DFT results

Within SOGGA11, Hf6PtSn in R-3 (remark: doubtful: it includes the strain energy of another functional's geometry) is found to have an energy per atom referenced to the P-3 atomic arrangement of 36.92 meV atom⁻¹.